formula & system & functional & remark & loss of infrared intensity per cell, expressed as that of a single line of equal height [km/mol] \\
\hline
α-cristobalite SiO2(101) with 4.9 single silanols per nm² & loss peak (mostly the O-H stretch of OH bonded to Hf; the higher in wavenumber of 2 such) in the infrared difference spectrum (after less before, reacting groups only, field normal to the surface, 20 cm-1 line width) of the step Hf-O-H* + GaMe3 → Hf-O-GaMe2* + CH4 (earlier: HfCl4 binds at O-H and loses Cl as HCl, then H2O replaces the grafted group's Cl with OH, releasing HCl (three times)), 1.6 nm² cell & r²SCAN+rVV10 & not checked against measurements; the product may have lower forms & 100 \\